Simulation summary

We ran r2SCAN on r2SCAN+rVV10 geometries on reacted SiH3(NMe2) (split into C2H7NSi (on Ru) and 2 × H (on Ru)) on Ru(0001) surface with a 1/4 ML p(2×2) oxygen adlayer in hcp hollow sites (coverage 0.99 per nm²) (remark: other products may be lower) and found that its Φ_(surface+adsorbate) is 4.19 eV.